r2SCAN predicts that an In atom (bonded to 4 O; 3.47 Å from the defect) at an O vacancy holding one H (charge +1; as H on metal; the missing O was bonded to 1 In, 1 Ga and 1 Zn; nearest metals Zn at 1.9 Å, In at 2.1 Å, Ga at 2.7 Å, Zn at 3.4 Å and Zn at 3.4 Å) in reduced-density amorphous InGaZnO4 (ρ = 5.53 g cm⁻³) (remark: such values missed their lab check, which had only other elements; a learned potential made the glass; includes a lasting rearrangement of the glass) has a quadrupole coupling C_Q of ¹¹⁵In of 293 MHz and a field-gradient asymmetry η of 0.52.